With transition-state theory on RPBE//r2SCAN+rVV10, we obtain for the reaction PH3(g) → PH2* + H* (dissociative adsorption) at two bonded surface atoms (bare Ge and bare Ge) on Si(110) surface with all other surface sites capped by H (A = 1.25 nm² per surface cell) (remark: r2SCAN+rVV10 missed its lab check on barriers) a log10 of the reaction rate per free site in s⁻¹ from the gas at 1 Torr and 400 °C of -2.4, a log10 of the reaction rate per free site in s⁻¹ from the gas at 1 Torr and 600 °C of -1.3, a log10 of the reaction rate per free site in s⁻¹ from the gas at 1 Torr and 800 °C of -0.6 and a log10 of the reaction rate per free site in s⁻¹ from the gas at 1 Torr and 1000 °C of -0.1.